We ran PBE0@PBE on a neutral Zr-on-Hf antisite (next to 2 S and 4 Se) in a sheet of Hf2ZrS3Se3 (27-atom cell) and found that its ionization potential is 6.65 eV. When S substituting for Cl in K2PtCl4 [P4/mmm] (1 in 16) is calculated with PBEsol (remark: doubtful: it includes the strain energy of another functional's geometry), the energy of substitution is 2.00 eV. We ran PET-OMat-S (machine-learned potential) on TaAs2 [C2/m] and found that its E_f is -0.41 eV/atom. We ran HSE06@PBE on a (001) slab of B1 NaH (7.2 Å slab) and found that its calculated bandgap energy is 4.05 eV. We ran PBE on Mg substituting for Ti in alpha-Ti [P63/mmc] (6.25% Mg) and found that its density of states within about 0.4 eV of the Fermi energy is 1.276 states/eV per atom. We ran LDA on a (110) slab of Nb2Cr2CN [#99] (6.4 Å slab) (remark: doubtful) and found that its surface energy per unit area is 2.37 J/m². We ran HSE06@PBE on a (11-20) slab of GaAlN2 [#160] (6.3 Å slab) and found that its ionization potential is 6.62 eV. When a (010) slab of Ga3Al2As4Sb [#44] (6.2 Å slab) is calculated with r2SCAN, the E_vac − E_CBM is 4.81 eV. When a neutral native Lu interstitial in LuScSi2O7 [#5] (33 atoms per supercell, pure elements as reference) is calculated with MACE-MPA-0+D3(BJ) (machine-learned potential), the formation energy is 2.02 eV. When a sheet of HfTeS is calculated with PBEsol, the unit-cell parameter a is 6.468 Å, the unit cell dimension b is 11.30 Å, the average nearest-neighbor distance is 2.627 Å, the thickness between the outermost atoms is 3.689 Å and the mean interatomic distance between tellurium and its 3 nearest neighbouring atoms is 2.878 Å. We ran r2SCAN on In replacing Au in B2 AuZn [#221] (x_In = 12.5%) and found that its unit-cell parameter a is 3.178 Å, its avg. dopant–NN distance (8 neighbors) is 2.843 Å and its change in average atomic volume is 2.559 %. When PdAuSn8 [#21] is calculated with LDA (remark: doubtful: it includes the strain energy of another functional's geometry), the E_f is -0.19 eV/atom.